Computed values

Within rev-vdW-DF2, adsorbed Ir(CH2CHCH2)2(CH2CCH2) on Ir(211) is found to have a nearest-neighbour distance from adsorbate Ir to surface Ir of 2.65 Å, a closest C(ads)–Ir(surf) contact of 2.09 Å, a maximum Ir-C bond length within the adsorbate of 2.22 Å and a longest carbon-carbon bond length in the adsorbate of 1.49 Å.
the dissociation of adsorbed Co(CO) into adsorbed Co and adsorbed CO on the mixed Al/Co-terminated CoAl(110) surface was studied in r2SCAN+rVV10//rev-vdW-DF2 (remark: this method puts whole depositions too far uphill; the energy of spin polarization is rev-vdW-DF2's; the program warned about an electronic state; the slab's lower magnetic state isn't used), where its reaction energy at infinite separation of the adsorbed species equals -0.50 eV.